NbNi2 (#63) by rSCAN (remark: doubtful: it includes the strain energy of another functional's geometry) -> ΔHf -0.21 eV atom⁻¹
SnHg3ZnS5 (#160) by MACE-MPA-0 (machine-learned potential) -> ΔHf -0.25 eV atom⁻¹
Y3Mg (Pm-3m) by PET-OMat-S (machine-learned potential) -> ΔHf 0.02 eV atom⁻¹
NbTaWMo (#47) by DFT-HSE06 -> ΔHf -0.12 eV atom⁻¹